When Li₃La₂N₃ (No. 166) is calculated with r2SCAN, the net magnetic moment μ is 0.00 Bohr magnetons per atom.

When Mn₃SbTe₂ (No. 63) is calculated with r2SCAN, the net magnetic moment μ is 0.00 Bohr magnetons per atom.

When ordered Ba₀.₅Sr₀.₅O (No. 129) is calculated with r2SCAN, the net magnetic moment μ is 0.00 Bohr magnetons per atom.

We ran r²SCAN+U on MnWCl₇ (No. 131) and found that its net magnetic moment μ is 0.00 Bohr magnetons per atom.

When Mg5CdS6 (P-3m1) is calculated with r²SCANh, the net magnetic moment μ is 0.00 Bohr magnetons per atom.

We ran r2SCAN on Mg₂CdBi₂ (No. 156) and found that its net magnetic moment μ is 0.00 Bohr magnetons per atom.

We ran r²SCAN+U on NaMnO2 (Cmcm) and found that its net magnetic moment μ is 0.00 Bohr magnetons per atom.

We ran r2SCAN on KMgNiF7 (Imma) and found that its net magnetic moment μ is 0.00 Bohr magnetons per atom.

When Tl₄GeTe₃ (No. 140) is calculated with PBE, the net magnetic moment μ is 0.00 Bohr magnetons per atom.

When Ba₃In₂As₄ (No. 15) is calculated with r2SCAN, the net magnetic moment μ is 0.00 Bohr magnetons per atom.

We ran r²SCAN+rVV10 on MnNiBe₂ (No. 123) and found that its net magnetic moment μ is 0.00 Bohr magnetons per atom.

When NpPt₂Ge₂ (No. 129) is calculated with r2SCAN, the net magnetic moment μ is 0.00 Bohr magnetons per atom.